[DFT (r2SCAN)] rhombohedral Ga2Hf5N3 (#166): ΔHf = -1.34 eV per atom
[DFT (r2SCAN)] monoclinic BaIn2P2 (#11): ΔHf = -0.77 eV per atom
[DFT (r2SCAN)] Ni4AlSi3 (Pm): ΔHf = -0.48 eV per atom
[DFT (r2SCAN)] ScNi4Sn (F-43m): ΔHf = -0.38 eV per atom
[DFT (r2SCAN)] rhombohedral scandium aluminate (ScAlO3) (#148): ΔHf = -3.51 eV per atom
[r²SCAN+rVV10] hexagonal AsPtSr (#194): ΔHf = -1.13 eV per atom
[r²SCANh] monoclinic LaMoO4 (#14): ΔHf = -2.83 eV per atom
[DFT (r2SCAN)] cubic C4NbTi3 (#221): ΔHf = -0.92 eV per atom
[r²SCAN+rVV10] orthorhombic LaNaO6Zr2 (#44): ΔHf = -3.50 eV per atom
[DFT (r2SCAN)] tetragonal Co9Si4Y (#140): ΔHf = -0.40 eV per atom
[r²SCAN+rVV10] rhombohedral Al3Fe7 (#166): ΔHf = -0.14 eV per atom
[DFT (r2SCAN)] LaNiC2 (Amm2): ΔHf = -0.34 eV per atom
[DFT (r2SCAN)] rhombohedral O12Sc6W (#148): ΔHf = -3.57 eV per atom; vs expt.: formation enthalpy -6577.2 kJ/mol
[DFT (r2SCAN)] chalcopyrite silver aluminium selenide: ΔHf = -0.74 eV per atom
[DFT (r2SCAN)] tetragonal CdTi (#129): ΔHf = -0.07 eV per atom
[DFT (r2SCAN)] cubic Cu4MnSe4 (#215): ΔHf = -0.34 eV per atom
[DFT (r2SCAN)] tetragonal N6Nb2Pm3 (#139): ΔHf = -1.52 eV per atom
[DFT (r2SCAN)] rhombohedral Mo6Nb (#166): ΔHf = -0.05 eV per atom
[DFT (r2SCAN)] hexagonal dihafnium selenide (Hf2Se) (#194): ΔHf = -0.93 eV per atom
[DFT (r2SCAN)] MnRu3 (P63/mmc): ΔHf = -0.03 eV per atom
[revTPSS] monoclinic manganese tetraboride (MnB4) (#14): ΔHf = -0.32 eV per atom
[DFT (PBEsol)] monoclinic molybdenum sesquisulfide (Mo2S3) (#11): ΔHf = -0.82 eV per atom; vs expt.: formation enthalpy -387 kJ/mol (298 K)
[DFT (r2SCAN)] tetragonal CaCo2Si2 (#139): ΔHf = -0.55 eV per atom
[r²SCAN+rVV10] Cs2Rh2Sn (R-3m): ΔHf = -0.08 eV per atom
[r²SCAN+U+rVV10] rhombohedral magnesium hexafluorotitanate (MgTiF6) (#148): ΔHf = -3.74 eV per atom
[DFT (r2SCAN)] tetragonal BaGdSb (#139): ΔHf = -1.05 eV per atom
[r²SCAN+rVV10] NaAuO2 (Cmcm): ΔHf = -0.86 eV per atom
[DFT (PBEsol)] ZrRh2Au (P4/mmm): ΔHf = -0.70 eV per atom
[DFT (r2SCAN)] Mg3WN4 (Pmn21): ΔHf = -1.08 eV per atom
[DFT (r2SCAN)] monoclinic Ba2Li3N4Nb (#15): ΔHf = -0.99 eV per atom
[DFT (r2SCAN)] cubic GaMg3N (#221): ΔHf = -0.46 eV per atom
[r²SCAN+rVV10] monoclinic Bi3Cd2PSn2 (#5): ΔHf = 0.04 eV per atom